Formula	Space group	Method	Shear modulus [GPa]	Young's modulus [GPa]
orthorhombic Ni4Nb2O9	Pnna	r²SCAN+U	78	206
monoclinic PbSn3Se4	Pm	r²SCAN+rVV10	19	47
orthorhombic ScMgB4	Pmma	r²SCAN	171	387
triclinic Cr2SiO5	P-1	r²SCAN	107	267
YTaRhIrSb2	I212121	r²SCAN	67	175
orthorhombic KLiC2	Pnma	r²SCAN+rVV10	12	32
orthorhombic NaPtIr2O6	Cmmm	PBEsol	76	202
monoclinic Pb2CdMn2Se3Br4	C2/m	r²SCAN+U+rVV10	19	49